Computed values

NbNiB2 in Pnma, no. 62 by DFT-r2SCAN => shear modulus of elasticity 187.9 GPa, Young's modulus E 462 GPa
Co2CuAl3 in P-3m1, no. 164 by DFT-r2SCAN => shear modulus of elasticity 92 GPa, Young's modulus E 232 GPa
NiAuSnBi in P3m1 by DFT-r2SCAN => shear modulus of elasticity 31 GPa, Young's modulus E 85 GPa
Rb3VO3Se in R3c, no. 161 by r²SCAN+rVV10 => shear modulus of elasticity 12 GPa, Young's modulus E 30 GPa
W2CoBe2 in Immm, no. 71 by DFT-r2SCAN => shear modulus of elasticity 178 GPa, Young's modulus E 437 GPa
Hg3O2Cl2 in P21/c, no. 14 by r²SCAN+rVV10 => shear modulus of elasticity 15 GPa, Young's modulus E 42 GPa
YbMgSn in Pnma, no. 62 by DFT-r2SCAN => shear modulus of elasticity 31.4 GPa, Young's modulus E 77 GPa
K2PdF6 in P-3m1, no. 164 by DFT-r2SCAN => shear modulus of elasticity 16 GPa, Young's modulus E 41 GPa